DFT results

gaseous LaCl3(PMe3)⁻, doublet, anion of: trichloro(trimethylphosphine)lanthanum
functional: ωB97X-D3(BJ)
La–Cl interatomic distance (central atom to ligand): 2.711 Å
d(La–P): 3.013 Å
smallest angle subtended at lanthanum by two bonded chlorine atoms: 113 °
widest Cl–La–Cl angle: 118 °
min ∠Cl-La-P: 74 °
maximum Cl–La–P valence angle: 162 °